Computed values

According to PET-MAD-S 1.6 (machine-learned potential), Zr₂ZnAl₃ in R3̄m has a volume per atom of 17.1 A^3/atom.
According to PET-OMat-S+D3(BJ) (machine-learned potential), Rb₄SeTe in R3̄m has a volume per atom of 46.4 A^3/atom.
According to AM05, LiSb₃O₄Cl₂ in Amm2 ((100) plane strained biaxially by +1%) has a volume per atom of 16.7 A^3/atom.
According to optB86b-vdW, IrRu7 in Fm-3m has a volume per atom of 13.6 A^3/atom.